{"compound": "RbGeVCl6", "space_group": "P312", "method": "DFT (PBEsol)", "maximum local spin moment [μ_B]": 1.865}
{"compound": "Hf4Zr4CN7", "space_group": "Cm", "system": "neutral Zr vacancy (site 3 of 4), 48-atom cell", "method": "DFT (r2SCAN)", "density of states within about 0.4 eV of the Fermi energy [states/eV per atom]": 0.242}
{"compound": "Ba2CuO3", "space_group": "Immm", "method": "MS2", "density of states within about 0.4 eV of the Fermi energy [states/eV per atom]": 0.122}
{"compound": "VB3(001)", "space_group": "C2/m", "system": "slab thickness = 5.5 Å", "method": "BLYP", "density of states within about 0.2 eV of the Fermi energy [states/eV per atom]": 0.180}
{"compound": "Mg3PtGa3Ge2", "space_group": "P-62m", "system": "As(Ge), doped with 25% arsenic", "method": "DFT (PBEsol)", "density of states within about 0.4 eV of the Fermi energy [states/eV per atom]": 0.235}
{"compound": "Mg3Sc6O", "space_group": "R-3m", "system": "neutral Sc vacancy (site 2 of 2), 40-atom cell", "method": "DFT (PBEsol)", "density of states within about 0.4 eV of the Fermi energy [states/eV per atom]": 1.263}
{"compound": "InBiS2", "system": "(100) film, about 12 Å thick (on the ordered crystal's own axes)", "method": "OFR2", "density of states within about 0.2 eV of the Fermi energy [states/eV per atom]": 0.112}
{"compound": "MnSb4Se7", "space_group": "C2/m", "system": "V(Sb)⁰ (6-fold site), 36-site supercell, all Δμ = 0 relative to the elemental phases", "method": "r2SCAN+rVV10", "remark": "not the ground state; doubtful: it includes the strain energy of another functional's geometry", "energy of formation [eV]": 2.06}
{"compound": "La2Y2Al3Ga", "space_group": "P-4m2", "method": "revTPSS", "remark": "doubtful: it includes the strain energy of another functional's geometry", "formation energy referenced to the Fm-3m phases of LaYAl2 and LaYGa2 [meV atom⁻¹]": 5.655}
{"compound": "α-PbO2-type GeO2", "method": "DFT (r2SCAN)", "modulus of rigidity (Hill average) [GPa]": 145.4, "isotropic Young's modulus in the Voigt–Reuss–Hill (VRH) scheme [GPa]": 367.6, "Poisson's ratio (Hill)": 0.264, "polycrystalline longitudinal sound velocity [km s⁻¹]": 8.475, "polycrystalline shear wave velocity [km s⁻¹]": 4.798, "elastic Debye temperature θD [K]": 759.0, "observed": "GeO2 (amorphous): Young's modulus = 43.1 GPa, Poisson's ratio = 0.192; GeO2 (amorphous, vitreous): shear modulus = 18.1 GPa (298 K); GeO2 (rutile, P42/mnm): longitudinal speed of sound = 8.56 km/s (293 K, Hill average of single-crystal elastic constants, ultrasonic pulse), transverse speed of sound = 4.9 km/s (298 K), Debye temperature = 773.3 K (293 K, from elastic constants, Hill average of single-crystal elastic constants, ultrasonic pulse)"}
{"compound": "Fe2CoNi(11-20)", "space_group": "R3m", "system": "slab thickness = 6.2 Å", "method": "r2SCAN+rVV10", "remark": "doubtful: the cells may differ in a second way, such as a distortion that only some of them made, so their differences needn't come from the stated change", "work function φ [eV]": 4.07}
{"compound": "Ga3Al3As2Sb4", "space_group": "Pm", "system": "V(Al)⁰ (site 3 of 3), 24-site supercell, all Δμ = 0 relative to the elemental phases", "method": "DFT (r2SCAN)", "remark": "doubtful", "energy of formation [eV]": 2.84}
{"compound": "Pd7Ni5(100)", "space_group": "C2/m", "system": "slab thickness = 10.9 Å", "method": "DFT (r2SCAN)", "magnetization M [μB/atom]": 0.57}
{"compound": "Mg5Zn(11-20)", "space_group": "P-6m2", "system": "slab thickness = 4.7 Å", "method": "r2SCAN+D3(BJ)", "remark": "doubtful", "density of states within about 0.2 eV of the Fermi energy [states/eV per atom]": 0.538}
{"compound": "Ti4FeZn", "space_group": "P4/mmm", "system": "(110) surface, 4.2 Å film", "method": "PBEsol+SOC", "work function φ [eV]": 4.06}
{"compound": "Sn2STe", "space_group": "Pmc21", "method": "PET-MAD-S 1.6 (machine-learned potential)", "volume per atom [Å³/atom]": 29.9}